Simulation summary

We ran r²SCAN on a $\mathrm{Ag_{Au}}$ center in B11 TiAu (space group P4/nmm) (1/16 substitution) and found that its substitution energy is 0.81 eV.

When PbO2 (space group Pnma) is calculated with r²SCAN, the lattice constant a is 8.088 Å, the lattice constant b is 3.511 Å and the lattice constant c is 5.632 Å.

When the (100) facet of layered antiperovskite Na$_{4}$OI$_{2}$ (t$_{film}$ = 9.3 Å) is calculated with MS-PBEl, the electron affinity is 1.74 eV.

We ran SevenNet-0 (machine-learned potential) on a two-dimensional crystal of ordered Zr$_{0.75}$Ti$_{0.25}$Te$_{2}$ (space group R$\bar{3}$m) (thickness 1 layer) (remark: doubtful: it includes the strain energy of another functional's geometry) and found that its formation energy is -0.86 eV per atom.

When Rb$_{2}$LiCrBr$_{6}$ (space group P$\bar{3}$m1) is calculated with PET-OMat-S+D3(BJ) (machine-learned potential) (remark: without LO-TO splitting), the highest zone-center phonon is 337 cm⁻¹.

We ran vdW-DF on the (110) facet of MoMnIrSi (space group F$\bar{4}$3m) (t$_{film}$ = 6.3 Å) (remark: doubtful) and found that its density of states within about 0.2 eV of the Fermi level is 0.815 states/eV per atom, its spin polarisation near the Fermi level is 15.48 % and its largest spin moment on one atom is 3.409 μB.

When the (100) facet of ZrSe$_{2}$ (space group Pca2$_{1}$) (t$_{film}$ = 10.0 Å) is calculated with r²SCAN, the surface energy is 0.81 J/m².

When a neutral $\mathrm{Vac_{Sn}}$ center (site 2 of 4) in ordered Sn$_{0.25}$Ge$_{0.6875}$Si$_{0.0625}$ (space group P3m1) (48-atom supercell) is calculated with r²SCAN, the mean outward shift of the defect site's first shell of neighbours is -0.567 Å and the largest shift of a host atom is 0.579 Å.

We ran HSE on Ge substituting for Ga (site 3 of 5) in Ga5Al2P3Sb4 (space group Cm) (1 in 15) and found that its calculated gap between filled and empty levels is 0.000 eV.

We ran optPBE-vdW on a $\mathrm{Fe_{Si}}$ center in SiO$_{2}$ (space group I$\bar{4}$2d) (Fe doping level: 6.25%) and found that its net spin moment of the cell is 3.999 μB and its largest spin moment on one atom is 3.083 μB.

We ran r²SCAN on the (010) facet of WGeAs (space group C2/m) (t$_{film}$ = 6.5 Å) and found that its surface energy is 1.78 J/m².

When a $\mathrm{Au_{Ga}}$ center in rock-salt GaTe (space group Fm$\bar{3}$m) (1/16 substitution) is calculated with PET-OMAD-S (machine-learned potential), the substitution energy is 0.39 eV.